{"formula": "Y5Sb3", "sg": "P63/mcm", "case": "lead at the antimony position, 1 in 12", "xc": "DFT (PBEsol)", "substitution energy E_sub [eV]": 1.1}
{"formula": "MnP-type nickel monosilicide", "sg": "Pnma", "xc": "r2SCAN meta-GGA", "enthalpy of formation [eV atom⁻¹]": -0.5, "lab value": "formation enthalpy = -20.6 kcal/mol (298 K)"}